Computed values

Formula; Space group; Case; Method; Result
rhombohedral La4PdCu2Si3HCl; R3m; -; DFT-PBEsol; volume 20.2 Å³/atom
orthorhombic BiAsSe(201) slab; Pnma; -; r2SCAN+rVV10; surface energy 0.48 J/m2
tetragonal VRuPd; P4/nmm; -; DFT-r2SCAN; volume 14.0 Å³/atom
orthorhombic AgTaS3; Cmcm; -; DFT-r2SCAN; energy of formation -0.80 eV/atom
Li3VO4; Pmn21; -; r2SCAN+U; "density 2.69 g/cm³; energy above competing phases -152 meV/atom"
triclinic KNaSb(AsF6)F4; P1; -; r2SCAN+rVV10; volume 15.1 Å³/atom
Hf2AlGe; Amm2; (100) surface; DFT-PBEsol; surface energy 1.99 J/m2
MgHfN2; P3m1; -; DFT-r2SCAN; "density 7.71 g/cm³; cohesive energy 5.98 eV/atom"
Cs2Rb3Na2Ag8V5O20; I222; -; r2SCAN+rVV10; energy of formation -1.80 eV/atom
pyrite-type MgSe2; Pa-3; -; DFT-r2SCAN; energy of formation -0.99 eV/atom
monoclinic Pm8Al3N6; P2/m; -; DFT-r2SCAN; "shear modulus 71 GPa; Young's modulus 176 GPa"
Pb2Ti4O9F2; C2/m; -; DFT-r2SCAN; volume 12.4 Å³/atom